Calculated properties

Q: What does HSE06 hybrid DFT give for WO3 (P4/nmm)?
A: The cell parameter a is 5.280 angstrom, the cell length c is 3.981 angstrom, the theoretical density is 6.938 g/cm^3, the avg. NN distance rNN is 1.807 angstrom and the longest center-to-vertex distance in the O coordination polyhedron is 1.888 angstrom.
Experiment gives it a = 5.25, c = 3.915 Å (tetragonal, above 700 °C). Experiment gives WO3 (P21/c) a density of 7.16 g/cm³ (specific gravity).

Q: What does r2SCAN meta-GGA give for orthorhombic Mo₂RhCo (No. 47) (+1.2% uniaxial strain along [001])?
A: The cell parameter a is 2.684 angstrom, the lattice parameter b is 3.772 angstrom, the cell length c is 5.420 angstrom, the theoretical density is 10.71 g/cm^3, the avg. NN distance rNN is 2.624 angstrom and the shortest Co–neighbor distance in the first coordination shell is 2.650 angstrom.

Q: What does HSE06 hybrid DFT give for chalcopyrite AgGaS2 (I-42d) (+1.2% uniaxial strain along [110])?
A: The cell parameter a is 5.806 angstrom, the cell length c is 10.37 angstrom, the theoretical density is 4.593 g/cm^3, the avg. NN distance rNN is 2.362 angstrom, the shortest S–neighbor distance in the first coordination shell is 2.291 angstrom and the longest center-to-vertex distance in the S coordination polyhedron is 2.584 angstrom.
In the lab, unstrained AgGaS2 (I-42d) shows a density of 4.58 g/cm³. In the lab, unstrained AgGaS2 (chalcopyrite, I-42d) shows a = 5.755, c = 10.28 Å (298 K).

Q: What does r2SCAN meta-GGA give for Sr2MnZnO2S2 (Cm)?
A: The cell parameter a is 6.816 angstrom, the lattice parameter b is 3.940 angstrom, the cell length c is 11.61 angstrom, the theoretical density is 4.173 g/cm^3, the avg. NN distance rNN is 2.157 angstrom and the β (conventional cell) is 90.09 degrees.

Task: estimate the r2SCAN meta-GGA result for Ga7As6Sb (I-4m2).
Answer: cell parameter a 4.060 angstrom, cell length c 40.05 angstrom, theoretical density 5.330 g/cm^3 and avg. NN distance rNN 2.475 angstrom

Task: estimate the r2SCAN meta-GGA result for InGa5P6 (Pmm2).
Answer: cell parameter a 3.902 angstrom, lattice parameter b 11.74 angstrom, cell length c 5.526 angstrom, theoretical density 4.259 g/cm^3 and avg. NN distance rNN 2.374 angstrom

Q: What does r2SCAN meta-GGA give for tetragonal Cu₂HgSnS₄ (No. 121) (+1% uniaxial strain along [110])?
A: The cell parameter a is 5.617 angstrom, the cell length c is 10.85 angstrom, the theoretical density is 5.574 g/cm^3, the avg. NN distance rNN is 2.360 angstrom, the shortest Cu–neighbor distance in the first coordination shell is 2.309 angstrom and the longest center-to-vertex distance in the Cu coordination polyhedron is 2.313 angstrom.
Experiment gives unstrained Cu2HgSnS4 (stannite, I-42m) a = 5.566, c = 10.88 Å (300 K). Experiment gives unstrained Cu2HgSnS4 (tetragonal, I-42m) a density of 5.66 g/cm³ (X-ray density).

Task: estimate the r2SCAN meta-GGA result for monoclinic Cs₃RbAu₂P₂ (No. 6).
Answer: cell parameter a 6.502 angstrom, lattice parameter b 6.649 angstrom, cell length c 6.748 angstrom, theoretical density 5.683 g/cm^3, avg. NN distance rNN 3.007 angstrom and β (conventional cell) 109.7 degrees

Q: What does r2SCAN meta-GGA give for cubic ordered Sr₀.₇₅Ca₀.₂₅S (No. 221)?
A: The cell parameter a is 5.967 angstrom, the theoretical density is 3.371 g/cm^3 and the avg. NN distance rNN is 2.983 angstrom.

Task: estimate the r2SCAN meta-GGA result for trigonal HfSiC₂ (No. 156) (+0.5% uniaxial strain along [0001]).
Answer: cell parameter a 3.360 angstrom, cell length c 5.365 angstrom, theoretical density 7.301 g/cm^3, avg. NN distance rNN 1.948 angstrom, shortest Hf–neighbor distance in the first coordination shell 2.079 angstrom and longest center-to-vertex distance in the Hf coordination polyhedron 2.235 angstrom

Task: estimate the r2SCAN meta-GGA result for trigonal TiW₂CN₂ (No. 156).
Answer: cell parameter a 2.885 angstrom, cell length c 8.459 angstrom, theoretical density 12.40 g/cm^3 and avg. NN distance rNN 2.150 angstrom

Q: What does HSE06 hybrid DFT give for trigonal SrInGeH (No. 156)?
A: The cell parameter a is 4.438 angstrom, the cell length c is 5.155 angstrom, the theoretical density is 5.212 g/cm^3 and the avg. NN distance rNN is 2.283 angstrom.